Experiment gives unstrained CaO (phase not stated) an electron mass of 0.68 m_e (700 to 800 K, polaron, Hall mobility). Within rVV10, B1 CaO ((110)-plane biaxial strain: -3.6%) is found to have a me* of 0.56 mₑ.